- AlIn6As2P5 [Cm]: DFT-LDA calculated direct band gap 0.464 eV